Computed values

Experimentally, B2O3 (P3121) has a formation enthalpy of -1273.5 kJ/mol (hexagonal, 298 K). We ran PBE0 on boric oxide-I and found that its enthalpy of formation is -2.47 eV/atom.
When trigonal DyO6SbTi in P312, #149 is calculated with r2SCAN meta-GGA, the enthalpy of formation is -2.85 eV/atom.
We ran r2SCAN meta-GGA on monoclinic GaLaNi in P21/c, #14 and found that its enthalpy of formation is -0.61 eV/atom.
We ran r2SCAN meta-GGA on CuNi2O4 in I41/amd and found that its enthalpy of formation is -1.01 eV/atom.
When rhombohedral K3Mn2O8 in R-3m, #166 is calculated with r2SCAN+U, the enthalpy of formation is -1.55 eV/atom.
We ran r2SCAN+rVV10 on trigonal Ge2S5Sb2 in P-3m1, #164 and found that its enthalpy of formation is -0.22 eV/atom.
We ran r2SCAN meta-GGA on rhombohedral O12Rb2Te3Ti in R-3m, #166 and found that its enthalpy of formation is -1.71 eV/atom.
When triclinic Ag3C2O6 in P-1, #2 is calculated with HSE06 hybrid DFT, the enthalpy of formation is -0.80 eV/atom.
We ran r2SCAN+rVV10 on tetragonal Ag3Zr2 in P4/nmm, #129 and found that its enthalpy of formation is -0.09 eV/atom.
We ran r2SCAN meta-GGA on tetragonal AuIn3 in P42/n, #86 and found that its enthalpy of formation is -0.15 eV/atom.
When Sr2NdRuO6 in C2/m is calculated with r2SCAN+rVV10, the enthalpy of formation is -2.69 eV/atom.
We ran r2SCAN meta-GGA on cubic Al5Cu24 in I-43m, #217 and found that its enthalpy of formation is -0.07 eV/atom.
We ran r2SCAN meta-GGA on orthorhombic GeNaPt in Pnma, #62 and found that its enthalpy of formation is -0.52 eV/atom.
When cubic Se7TeZn8 in F-43m, #216 is calculated with r2SCAN+rVV10, the enthalpy of formation is -0.78 eV/atom.
We ran r2SCAN+rVV10 on orthorhombic Cs2Se2Zn in Ibam, #72 and found that its enthalpy of formation is -1.26 eV/atom.
We ran r2SCAN+rVV10 on hexagonal GeN2Sc3 in P63/mmc, #194 and found that its enthalpy of formation is -1.76 eV/atom.